{"formula": "CoFe", "case": "thin (110)-oriented layer, about 8 Å thick", "xc": "PBEsol", "DOS within ~0.2 eV of E_F [states/eV per atom]": 0.700, "DOS spin polarization near E_F [%]": -56.50, "highest spin moment of any atom [μ_B]": 2.822}